DFT results

## reconstructed β-Ga$_{2}$O$_{3}$(010) surface, free of adsorbates, recoil ejection of Ga from the surface, kick along the outward normal to the Ga atom, which has 4 Ga-O bonds to the surface and lies 0.29 Å below the highest atom, 1.37 nm² cell at 0 K
r²SCAN molecular dynamics results
remark: not checked against measurements
outward E$_{kin}$ of Ga after escape (estimate for 15.96 eV recoil): 2.25 eV